[r2SCAN] Zr₃NiRhPdAl₃ in P6̄: ΔH_f = -0.81 eV/atom